TlSe-type InGaSe2 by r²SCAN+rVV10 → bulk over shear modulus 1.46, longitudinal sound speed 3.55 km/s, transverse sound speed 2.12 km/s, mean sound speed 2.35 km/s, Debye temperature 239 K, minimum lattice thermal conductivity 0.51 W/(m K)
tetragonal Ca2RhPt3Sb4 [P-4m2] by r2SCAN meta-GGA → unscreened plasma energy of free electrons 3.92 eV, least unscreened plasma energy over polarisations 3.05 eV, lowest plasmon 13.83 eV, plasmonic quality −ε1/ε2 at 633 nm 0.38, sunlight absorbed by an opaque piece 43 %, daylight through a 10 nm film 42 %
monoclinic Zr6C3O2 [C2/m] by r2SCAN meta-GGA → interband ε2 (0.5 eV) 62, interband ε2 (0.75 eV) 51, interband ε2 (1 eV) 43, interband ε2 (1.25 eV) 31, interband ε2 (1.5 eV) 23, interband ε2 (2 eV) 14
monoclinic Y3Pd7As4 [C2/m] by r2SCAN meta-GGA → interband ε2 (3 eV) 13, interband ε2 (5 eV) 7.2
tetragonal Ti2Pt2In [P42/mnm] by r2SCAN meta-GGA → interband ε2 (3 eV) 15, interband ε2 (5 eV) 10
La2USe5 [Pnma] by HSE06 hybrid DFT → calculated least direct gap 1.52 eV
tetragonal LaRh2GaSi [P4/nmm] by r2SCAN meta-GGA → unscreened plasma energy of free electrons 4.17 eV, least unscreened plasma energy over polarisations 3.05 eV, lowest plasmon 14.35 eV, plasmonic quality −ε1/ε2 at 633 nm 0.02, sunlight absorbed by an opaque piece 42 %, daylight through a 10 nm film 29 %
orthorhombic Sr2Ni4Ga3 [Cmce] by r2SCAN meta-GGA → energy of formation -0.2 eV per atom
rhombohedral Sn2Se3 [R-3c] by r²SCAN+rVV10 → plasma frequency 2.52 eV, rms Fermi velocity 3.49 ×10⁵ m/s, resistivity times mean free path 30.3 ×10⁻¹⁶ Ω m², lowest plasma frequency 2.20 eV, highest plasma frequency 3.08 eV, resistivity times mean free path along best axis 23.0 ×10⁻¹⁶ Ω m²
SrRuIn4 [Pmma] by r2SCAN meta-GGA → resistivity times mean free path along worst axis 33.8 ×10⁻¹⁶ Ω m²
ZrCoGe [P4/nmm] by r2SCAN meta-GGA → absorption of a small sphere in water (400 to 700 nm) 13 μm²/μm³, absorption of a small sphere in water (700 to 1350 nm) 5.0 μm²/μm³
orthorhombic Ca2NiPtP2 [Pmc21] by HSE06 hybrid DFT → calculated band gap 0.3 eV